Calculated properties

Compound	Case	Method	Remark	Minimum Cu–Cu bond length [Å]	Longest Cu–Cu bond [Å]	Surface–adsorbate Cu–Cl bond length [Å]
clean (111) surface of copper	surface Cu atom (bonded to 9 Cu, and to Cl of the adsorbate; level with the adsorbate-free surface's top heavy atom; one of 6 alike) beside the adsorbed product of the step MoO2Cl* → MoO2* + Cl* (earlier: MoO2Cl2 dissociates at its bond to Cl), at a coverage of 1.14/nm²	r2SCAN+rVV10	the product may have lower forms	2.47	2.63	2.34